Crystal & Space group & Method & Result \\
\hline
monoclinic cesium hexachlorotantalate & C2/c & DFT (r2SCAN) & theoretical smallest valence-to-conduction band separation at the same k-point 3.24 eV \\
tetragonal Na₄Fe₃SbO₈ & P4₃2₁2 & r2SCAN+U & formation energy from the elements -1.77 eV atom⁻¹ \\